IrCl3 + N2H4 → Ir(NH2NH)Cl2 + HCl (gas-phase protonolysis)
functional: PW6B95-D3(BJ)//ωB97X-D3(BJ)
remark: the same calculation in ωB97M-V missed its lab check on activation energies; strong spin-orbit coupling is left out
H(TS) − H(separated reactants) at 298 K for triplet step 2 of 2: -63.9 kJ/mol

the gas-phase ligand exchange Mo((CH3)3CN)2Cl2 + AlH3 → MoH((CH3)3CN)2Cl + AlH2Cl
functional: PW6B95-D3(BJ)//ωB97X-D3(BJ)
remark: not checked against measurements
enthalpy of the singlet transition state for step 2 of 2 relative to the separated reactants at 298 K: -111.3 kJ/mol

formation of NiH(PH2)(CO)3 from Ni(CO)3 and PH3 by gas-phase oxidative addition
functional: CCSD(T)//ωB97X-D3(BJ)
remark: the same calculation in ωB97M-V missed its lab check on activation energies; a large T1 diagnostic; a far lower saddle may exist; its basis overbinds saddles with such heavy atoms, so the barrier is probably too low
enthalpy of the singlet transition state for step 2 of 2 relative to the separated reactants at 298 K: 97.9 kJ/mol

PtF6 + HI → PtF5I + HF (gas-phase protonolysis)
functional: PBE0-D3(BJ)//ωB97X-D3(BJ)
remark: the same calculation in ωB97M-V missed its lab check on activation energies; one step's saddle wasn't found in DFT; strong spin-orbit coupling is left out
H(TS) − H(separated reactants) at 298 K for triplet step 2 of 2: -141.8 kJ/mol

gas-phase reaction Ru(C2H5)Cp(CO)2 + SiH3OH → Ru(OSiH3)Cp(CO)2 + C2H6, second reactant: a molecular model of a lone silanol, in its smallest model; surface modeled: silica
functional: PBE0-D3(BJ)//ωB97X-D3(BJ)
remark: not checked against measurements
enthalpy of the singlet transition state for step 1 of 2 relative to the separated reactants at 298 K: 152.1 kJ/mol

protolysis reaction PtCl2(CO)2(g) + CH3C(O)OH(g) → Pt(CH3C(O)O)Cl(CO)2(g) + HCl(g)
functional: r²SCAN-D4//ωB97X-D3(BJ)
remark: the same calculation in ωB97M-V missed its lab check on activation energies
enthalpy of the singlet transition state for step 2 of 2 relative to the separated reactants at 298 K: 4.6 kJ/mol

OsO4 + BCl3 → OsO3(BCl2O)Cl (addition, gas phase)
functional: CCSD(T)//ωB97X-D3(BJ)
remark: not checked against measurements; DFT didn't confirm the whole path; its basis overbinds saddles with such heavy atoms, so the barrier is probably too low
enthalpy of the singlet transition state for step 1 of 2 relative to the separated reactants at 298 K: 23.8 kJ/mol

vapor-phase ligand metathesis of RuHCl3 with BH3 giving RuH2Cl2 and BH2Cl
functional: PBE0-D3(BJ)//ωB97X-D3(BJ)
remark: not checked against measurements; a ground state's spin is unsure; one step's saddle wasn't found in DFT
H(TS) − H(separated reactants) at 298 K for triplet step 2 of 2: -112.0 kJ/mol